Calculated properties

Calculations on the (110) ZrHfN₂ surface (P4/mmm, no. 123) (film 9.1 angstroms in thickness) with r2SCAN meta-GGA yield a γ_surf of 1.7 J/m².
Calculations on the (100) alpha-titanium(II) oxide surface (film 14.1 angstroms in thickness) with CHGNet 0.3.0 (machine-learned potential) yield a γ_surf of 0.7 J/m².
Calculations on the (10-10) Hf₂TiC₃ surface (P-3m1, no. 164) (film 5.5 angstroms in thickness) with GGA-PBE (remark: doubtful: it includes the strain energy of another functional's geometry) yield a γ_surf of 3.8 J/m².
With GGA-PBE, we obtain for the (0001) Cu₄Al surface (R-3m, no. 166) (film 10.4 angstroms in thickness) a γ_surf of 1.3 J/m².
Calculations on the (11-20) Mg₂Sb₃ surface (P-3m1, no. 164) (film 9.6 angstroms in thickness) with r2SCAN meta-GGA (remark: doubtful: it includes the strain energy of another functional's geometry) yield a γ_surf of 0.4 J/m².
Calculations on the (110) surface of PbSnTe2 (P4/mmm) (12.7 Å film) with DFT-LDA (remark: doubtful: it includes the strain energy of another functional's geometry) yield a γ_surf of 0.3 J/m².
With GGA-PBEsol, we obtain for the (11-20) CdHg₂Se₃ surface (P3m1, no. 156) (film 4.3 angstroms in thickness) a γ_surf of 0.2 J/m².
With GGA-PBEsol, we obtain for the (10-10) surface of ZrVC2 (R-3m) (5.4 Å film) a γ_surf of 3.3 J/m².
With MACE-MPA-0 (machine-learned potential), we obtain for the (001) HfTiN₂ surface (Pmmn, no. 59) (film 5.3 angstroms in thickness) a γ_surf of 2.3 J/m².
Calculations on the (11-20) surface of GeSiCSn (R3m) (5.6 Å film) with optB86b-vdW (remark: doubtful: it includes the strain energy of another functional's geometry) yield a γ_surf of 1.3 J/m².
Calculations on the (11-20) TiTaSi₂ surface (P-6m2, no. 187) (film 7.3 angstroms in thickness) with GGA-PBEsol yield a γ_surf of 2.1 J/m².
With PET-MAD-S 1.6 (machine-learned potential), we obtain for the (010) TaNbWC₃ surface (Imm2, no. 44) (film 4.4 angstroms in thickness) a γ_surf of 1.5 J/m².
Calculations on the (100) Pd₂GeSi surface (Pmn2₁, no. 31) (film 5.2 angstroms in thickness) with PET-OMat-S (machine-learned potential) yield a γ_surf of 1.0 J/m².
Calculations on the (10-10) surface of PdSe (P63/mmc) (9.9 Å film) with PW91 (remark: doubtful: it includes the strain energy of another functional's geometry) yield a γ_surf of 0.5 J/m².
Calculations on the (100) WHfO₄ surface (Pmmm, no. 47) (film 7.6 angstroms in thickness) with r2SCAN meta-GGA (remark: doubtful: it includes the strain energy of another functional's geometry) yield a γ_surf of 1.6 J/m².
With r2SCAN meta-GGA, we obtain for the (11-20) InGaPAs surface (R3m, no. 160) (film 8.1 angstroms in thickness) (remark: doubtful: it includes the strain energy of another functional's geometry) a γ_surf of 0.6 J/m².